With transition-state theory on r²SCAN on r²SCAN+rVV10 geometries, we obtain for one HCl molecule in phosphosilicate glass with one P to eight Si (modelled as Si32P4O74) (remark: not checked against measurements; the glass is a bond-switching model; may hold only below about 10^5 Pa; for the intact gas, which may also react with the glass; uncertain by an order of magnitude or more; a real film may be far more permeable; in some cells a lower path may be missing) a log₁₀[P/(mol m⁻¹ s⁻¹ Pa⁻¹)] for the dilute gas at 25 °C, 5-cell median of -39.4.

Calculations on O<sub>3</sub>-based thermal ALD of iridium on Ir(111) from the acetylacetonate precursor Ir(C<sub>2</sub>H<sub>4</sub>)<sub>2</sub>(acac) (doses: 10 Pa for 2 s then 100 Pa for 10 s, with 5 s purges, acac: acetylacetonate) with a mean-field microkinetic model on r²SCAN+rVV10//rev-vdW-DF2 (worse than guessing on published processes) (remark: this model missed its lab check; the model has no sink for the precursor's carbon, so any that stays limits growth; saturation is unsure, as dense layers rebuild the surface) yield an ALD window start temperature (temperature scan 50 to 400 °C) of 175 °C.

With DFT-HSE06, we obtain for an O vacancy (charge +1; the missing O was bonded to 3 Ga; nearest metals Ga at 2.0 Å, Ga at 2.4 Å, Ga at 2.5 Å, Ga at 3.1 Å and Zn at 3.5 Å) in amorphous Ga-Zn oxide (Ga:Zn = 5:1) (remark: not checked against measurements; a learned potential made the glass) an energy above the average of the two neighbouring charge states (positive values indicate a form that is never stable) of 0.62 eV.

Calculations on the reaction O-H* + HfCl4 → O-HfCl3* + HCl on non-crystalline TiO<sub>2</sub> with 4.1 surface OH groups per square nanometer (1.46 nm² cell) with r²SCAN+rVV10 (remark: one patch of a glass that a learned potential made) yield a length of the new Hf-O bond in the product of 2.12 Å.

With transition-state theory on rev-vdW-DF2//r²SCAN+rVV10, we obtain for MoO2Cl2 adsorbed on a full inhibitor layer of butanethiol (bound by BuSH → C4H9S* + ½ H2; 5.4 per nm²), less one molecule per cell, on clean (111) surface of platinum (1.67 nm² cell) (remark: not checked against measurements; it binds more strongly between the inhibitors; rates may be too high at low temperature; the adsorbed precursor is ionized, so this holds only at about one per cell; with estimated vibrations) an Arrhenius E<sub>des</sub> for intact molecular desorption at 400 °C of 0.81 eV, a log10[k<sub>des</sub>,mol (s⁻¹)] at 250 °C of 8.6, a log10[k<sub>des</sub>,mol (s⁻¹)] at 400 °C of 10.4 and a log10[k<sub>des</sub>,mol (s⁻¹)] at 550 °C of 11.5.

Calculations on the insertion MoO<sub>2</sub>Br<sub>2</sub>(g) + SiCl<sub>2</sub>(g) → MoO<sub>2</sub>(SiBrCl<sub>2</sub>)Br(g) with ωB97X-D3(BJ) (remark: a species has a lower, rearranged form) yield a ΔS of reaction at 1 bar and 298 K of -160.0 J/(mol K) and a zero-point energy correction to the reaction enthalpy of 4.8 kJ mol⁻¹.

With DFT-HSE06, we obtain for a Si antisite on the N site (SiN) in β-silicon nitride (on the N site with 3 Si neighbours at a mean 1.74 Å, net spin 1 μB at charge 0 and 0 μB at charge -1, in a metastable form at charge 0) (remark: one charge is never the lowest (negative U); such energies were too low in their lab check) a vertical emission energy for radiative capture of an electron by the defect in charge state 0 of 2.11 eV, a vertical optical transition energy for electron ionization at q = -1 of 4.31 eV, a vertical luminescence energy for valence-band hole capture, initial defect charge -1 of 1.46 eV and a vertical optical transition energy for hole ionization at q = 0 of 3.66 eV.

With LAK on r²SCAN geometries, we obtain for a Zn atom (bonded to 5 O; 2.13 Å from the defect) at an O vacancy (charge +2; the missing O was bonded to 1 In, 1 Ga and 2 Zn; nearest metals Zn at 2.0 Å, Ga at 2.1 Å, Zn at 2.1 Å, In at 2.9 Å and Zn at 3.1 Å) in amorphous InGaZnO4 of low density (4.75 g/cm³) (remark: such values missed their lab check; a learned potential made the glass) a ⁶⁷Zn NQCC (C_Q) of -25.1 MHz.

Calculations on gaseous GaHF2 with HSE06-D3(BJ)//r²SCAN+rVV10 (remark: only r2SCAN+rVV10 has a lab check's verdict) yield an energy of dimerization per dimer, negative for a bound dimer of -1.68 eV.

Calculations on the gas-phase ion-pair formation e⁻ + SiH3(nPr) → SiH3⁻ + nPr⁺ (rearranged) + e⁻ with CCSD(T)//ωB97X-D3(BJ) (remark: not checked against measurements) yield a thermochemical onset at 0 K of 9.50 eV.

With r²SCAN+rVV10//rev-vdW-DF2, we obtain for the reaction acac* + HI* → Hacac* + I* on Co(0001) (Hacac: acetylacetone (enol), acac: acetylacetonate) (remark: the same calculation in rev-vdW-DF2 missed its lab check; no saddle, as the path falls straight to the products) a forward barrier on the proposed reaction coordinate, measured from the reactants adsorbed apart from each other of 0.28 eV.

With LAK on r²SCAN geometries, we obtain for an O atom (neighbours Zn at 1.93 Å (which has 3 O), In at 2.04 Å (5 O), In at 2.09 Å (5 O); 3.02 Å from the defect) at an O vacancy (charge +1; the missing O was bonded to 1 In and 3 Zn; nearest metals Zn at 1.5 Å, Zn at 2.1 Å, In at 2.5 Å, Zn at 3.5 Å and Ga at 3.6 Å) in a-InGaZnO (In:Ga:Zn = 2:1:2) (remark: a learned potential made the glass; it may ionize in a larger cell; this form is never the stable one in HSE06) a s contribution to the local spin moment in the PAW sphere of 0.003 electrons and a p-projected spin density integrated over the atomic PAW sphere of 0.036 electrons.

Calculations on HiPr-amd adsorbed on Al/Ni-terminated NiAl(110) (HiPr-amd: N,N'-diisopropylacetamidine) with optB88-vdW//rev-vdW-DF2 (remark: the same calculation in rev-vdW-DF2 missed its lab check) yield an E<sub>ads</sub> (negative if bound) of -1.56 eV and a ΔE<sub>f</sub> (vs. CH<sub>4</sub>(g), NH<sub>3</sub>(g), H<sub>2</sub>(g)) of 5.07 eV.

Calculations on gaseous Pt(MeCp)Me⁺ (doublet, cation of: methyl(methylcyclopentadienyl)platinum) with ωB97X-D3(BJ) yield a shortest centre–ligand Pt–C bond distance of 2.009 Å, a longest centre–ligand distance r<sub>max</sub>(Pt–C) of 2.408 Å and a C-Pt-MeCp angle of 140 degrees.

With PBE0-D3(BJ)//ωB97X-D3(BJ), we obtain for the gas-phase dissociative electron attachment e⁻ + SiHClI → SiHCl + I⁻ (remark: not checked against measurements) a thermochemical onset at 0 K of -0.82 eV.

Calculations on a wurtzite AlN(0001) capacitor with short-circuited W(110) electrodes (8 cation planes thick, bcc W strained to fit the film, abrupt single-domain model, polarized from bottom to top, with one N moved from the film's outermost layer into the electrode at the bottom interface, one per 42 Å², neutral cell) with RPBE on r²SCAN+rVV10 geometries (remark: not checked against measurements) yield a reaction energy for nitrogen transfer from the film into the electrode of 3.57 eV.